Computed values

Crystal, Symmetry, Theory, Remark, Result
MgPbSe2, Pmn21, SCAN+rVV10, -, directional harmonic mean hole mass ⟨1/mh*⟩⁻¹ 0.565 m₀
Mo2S3Te, Pm, optB88-vdW, -, directional harmonic mean hole mass ⟨1/mh*⟩⁻¹ 1.025 m₀
In4CdMgO8, F-43m, PBEsol, doubtful, directional harmonic mean hole mass ⟨1/mh*⟩⁻¹ 8.706 m₀
Tl2CaBr4, C2/m, r2SCAN, -, directional harmonic mean hole mass ⟨1/mh*⟩⁻¹ 1.165 m₀
Cu2MgSiSTe3, Cm, r2SCAN, -, directional harmonic mean hole mass ⟨1/mh*⟩⁻¹ 0.374 m₀
AuNa4I2Cl, P2/m, r2SCAN, -, directional harmonic mean hole mass ⟨1/mh*⟩⁻¹ 0.828 m₀
BiSbTe2S, P2/m, r2SCAN+D3(BJ), -, directional harmonic mean hole mass ⟨1/mh*⟩⁻¹ 0.158 m₀; highest phonon frequency at q = 0 for the cell used in the calculation 212.6 cm-1; excess enthalpy over a mechanical mixture of R-3m Bi2Te2S and R-3m Sb2Te2S 2.046 meV/atom
Hf2TeSeS8, P-1, optB88-vdW, -, directional harmonic mean hole mass ⟨1/mh*⟩⁻¹ 0.325 m₀
Ta4Sr2Pb3Ba3O18, P-6, r2SCAN+rVV10, -, directional harmonic mean hole mass ⟨1/mh*⟩⁻¹ 5.143 m₀; excess enthalpy over a mechanical mixture of P63/m Ba3SrTa2O9 and P63/m Pb3SrTa2O9 5.673 meV/atom
K2Au2Se3S, Amm2, r2SCAN, -, directional harmonic mean hole mass ⟨1/mh*⟩⁻¹ 1.700 m₀; highest phonon frequency at q = 0 for the cell used in the calculation 309.7 cm-1; excess enthalpy over a mechanical mixture of P4/mbm KAuSe2 and P4/mbm KAuS2 3.917 meV/atom
CdMg3O4, Cmmm, PBEsol+D3, doubtful, directional harmonic mean hole mass ⟨1/mh*⟩⁻¹ 1.024 m₀
YLaLiC3O9F, P3m1, LDA, doubtful, directional harmonic mean hole mass ⟨1/mh*⟩⁻¹ 1.719 m₀
Be2Cd3S4Se, R3m, mBJ, -, directional harmonic mean hole mass ⟨1/mh*⟩⁻¹ 0.557 m₀
CdSr2P2, P3m1, PBEsol, doubtful, directional harmonic mean hole mass ⟨1/mh*⟩⁻¹ 0.478 m₀
TiSiO4, Cmmm, PBEsol, -, directional harmonic mean hole mass ⟨1/mh*⟩⁻¹ 1.777 m₀; modulus of rigidity (Hill average) 149.7 GPa; E_Hill 375.9 GPa; νH 0.256; longitudinal sound velocity vl (polycrystalline) 10.36 km/s
Mg2SrBa3S6, Cm, r2SCAN, -, directional harmonic mean hole mass ⟨1/mh*⟩⁻¹ 0.721 m₀
Mg2Na2PSb, P4mm, PBEsol, -, directional harmonic mean hole mass ⟨1/mh*⟩⁻¹ 0.465 m₀; modulus of rigidity (Hill average) 19.55 GPa; E_Hill 49.08 GPa; stiffness matrix element C11 74.87 GPa; stiffness matrix element C12 6.93 GPa
BeCd3Se2Te2, Cmm2, GLLB-SC, doubtful, directional harmonic mean hole mass ⟨1/mh*⟩⁻¹ 0.613 m₀
CsK2LiCl4, Cmmm, rev-vdW-DF2, doubtful, directional harmonic mean hole mass ⟨1/mh*⟩⁻¹ 1.682 m₀
Ga2AgAsSe2, I-4m2, r2SCAN, -, directional harmonic mean hole mass ⟨1/mh*⟩⁻¹ 0.139 m₀
Ga2BP3, P3m1, MS2, -, directional harmonic mean hole mass ⟨1/mh*⟩⁻¹ 0.268 m₀
HgMgS2, P-4m2, r2SCAN, -, directional harmonic mean hole mass ⟨1/mh*⟩⁻¹ 0.422 m₀; relative energy vs. the R-3m polymorph -33.83 meV/atom
AgCN, P6mm, optB86b-vdW, doubtful: it relaxed to a cell whose proportions differ from the given one's by over 8%, directional harmonic mean hole mass ⟨1/mh*⟩⁻¹ 1.323 m₀; stiffness matrix element C11 22.32 GPa; stiffness matrix element C12 6.57 GPa; stiffness matrix element C13 4.48 GPa; stiffness matrix element C33 500.8 GPa
AgHg2I5, P1, r2SCAN, -, directional harmonic mean hole mass ⟨1/mh*⟩⁻¹ 1.262 m₀
Rb2SeI4, I4/mmm, PBEsol, -, directional harmonic mean hole mass ⟨1/mh*⟩⁻¹ 3.455 m₀; modulus of rigidity (Hill average) 5.16 GPa; E_Hill 12.94 GPa; stiffness matrix element C11 18.48 GPa; stiffness matrix element C12 4.47 GPa
AlIn4P5, I-4m2, r2SCAN, -, directional harmonic mean hole mass ⟨1/mh*⟩⁻¹ 0.221 m₀
RbLiSe, P-6m2, LMBJ, doubtful, directional harmonic mean hole mass ⟨1/mh*⟩⁻¹ 1.374 m₀
ScGe2SbSe2S3, Cm, r2SCAN+rVV10, doubtful, directional harmonic mean hole mass ⟨1/mh*⟩⁻¹ 0.211 m₀
Al2ZnCu2Se5, Cm, AM05, -, directional harmonic mean hole mass ⟨1/mh*⟩⁻¹ 0.654 m₀
Li2K3I5, Imm2, LDA, doubtful, directional harmonic mean hole mass ⟨1/mh*⟩⁻¹ 1.523 m₀
Cs3SeO4H, P-43m, PBEsol+D3, -, directional harmonic mean hole mass ⟨1/mh*⟩⁻¹ 0.531 m₀; modulus of rigidity (Hill average) 11.74 GPa; E_Hill 30.54 GPa; stiffness matrix element C11 40.61 GPa; stiffness matrix element C12 18.05 GPa
BaSrO4, C2/m, vdW-DF2, -, directional harmonic mean hole mass ⟨1/mh*⟩⁻¹ 3.254 m₀